Calculated properties

(001)-oriented monoclinic HfO2 with an aminated surface of 3.8 NH2 bridges and 3.8 OH bridges per nm², reaction Mo(CO)6 → Mo(CO)5* + CO, 1.06 nm² cell, gas at 10 Pa
functional: transition-state theory on HSE06-D3(BJ)//r2SCAN+rVV10
remark: r2SCAN+rVV10 missed its lab check on sticking probabilities; the slab has a lower form
Arrhenius activation energy Ea with the adsorbed state as initial state, T = 250 °C: 1.32 eV
log10 of the surface reaction rate constant relative to the adsorbed state, k in s⁻¹, T = 250 °C: 0.3
log10(k_rev/s⁻¹) at 250 °C: 7.8
log10 of the reactive sticking coefficient at 250 °C: -10.4

clean (100) surface of copper, reaction MoCl5 → MoCl4* + Cl* at a full inhibitor layer of aniline (bound by aniline → C6H6N* + ½ H2; 3.9 per nm²), 1.01 nm² cell, gas at 10 Pa
functional: transition-state theory on optB88-vdW//r2SCAN+rVV10
remark: not checked against measurements; from a constrained structure, not a true saddle; the adsorbed precursor is ionized, so this holds only at about one per cell; the inhibitors move aside, over an unknown barrier; the top may be a constrained point on the way into the layer; with estimated vibrations
Arrhenius activation energy Ea with the adsorbed state as initial state, T = 400 °C: 1.56 eV
log10 of the surface reaction rate constant relative to the adsorbed state, k in s⁻¹, T = 400 °C: 1.2
log10(r_fwd / s⁻¹) per site at 400 °C, reverse reaction neglected: -3.3

clean (110) surface of tungsten, reaction C6H5S* + H2 → PhSH + H* at a full inhibitor layer of benzenethiol (bound by PhSH → C6H5S* + ½ H2; 2.0 per nm²), 1.48 nm² cell, gas at 10 Pa
functional: transition-state theory on r2SCAN+rVV10
remark: this method missed its lab check on layers' densities and losses; a lower path may exist; the products lie above the transition state
Arrhenius activation energy Ea with the adsorbed state as initial state, T = 250 °C: 0.95 eV
lg(A/s⁻¹) for the forward reaction of the adsorbed reactant, T = 250 °C: 10.0
log10 of the surface reaction rate constant relative to the adsorbed state, k in s⁻¹, T = 250 °C: 0.9
log10 of the reactive sticking coefficient at 250 °C: -34.5

clean (0001) surface of ruthenium, reaction AlH3(NMe3) → AlH2(NMe3)* + H* (AlH3(NMe3) = trihydrido(trimethylamine)aluminium) at a full inhibitor layer of butanethiol (bound by BuSH → C4H9S* + ½ H2; 5.7 per nm²), 1.57 nm² cell, gas at 10 Pa
functional: transition-state theory on rev-vdW-DF2//r2SCAN+rVV10
remark: not checked against measurements; from a constrained structure, not a true saddle; other bonds change too; the inhibitors move aside, over an unknown barrier; the top may be a constrained point on the way into the layer; with estimated vibrations
Arrhenius activation energy Ea with the adsorbed state as initial state, T = 250 °C: 2.56 eV
log10 of the surface reaction rate constant relative to the adsorbed state, k in s⁻¹, T = 250 °C: -12.6
log10(k_rev/s⁻¹) at 250 °C: -7.9
log10 of the reactive sticking coefficient at 250 °C: -27.3